Simulation summary

| Crystal | Case | Functional | Remark | Quadrupole coupling C_Q of ¹⁷O [MHz] |
|---|---|---|---|---|
| amorphous InGaZnO4 (cooled at 3 K/ps) | O atom (bonded to 2 In and 1 Ga; 3.77 Å from the defect) at an O vacancy holding one H (charge +1; as H on metal; the missing O was bonded to 2 Ga and 1 Zn; nearest metals Ga at 1.8 Å, Ga at 2.0 Å, Zn at 2.7 Å, Zn at 2.9 Å and Zn at 3.2 Å) | HSE06 on r2SCAN geometries | such values missed their lab check; a learned potential made the glass | 5.98 |